- removal of one oxygen atom from an isolated MnO3 molecule to leave MnO2: CCSD(T)//ωB97X-D3(BJ) (remark: not checked against measurements; some of this molecule's thresholds have a large triples correction; spin-contaminated) bond dissociation energy D_0 4.12 eV
- Mn-decorated Σ5 (310)[001] symmetric tilt grain boundary in bcc Mo, substitutional solute on the Mo site, 3.19 atoms nm⁻²: DFT-LDA (remark: the functionals differ on the solute's moment) moment on the Mn solute atom 1.41 μB
- CH3OH(ads) → CH2OH(ads) + H(ads) on CoSi(100) with mixed Co/Si termination: rev-vdW-DF2 (remark: not checked against measurements) ΔE of reaction with adsorbates at infinite separation 0.38 eV
- the gas-phase reaction Ti(OMe)4(NHMe2) → Ti(OMe)4 + HNMe2: CCSD(T)//PBE0-D3(BJ) (remark: not checked against measurements) enthalpy of bond dissociation at 298 K 72.0 kJ mol⁻¹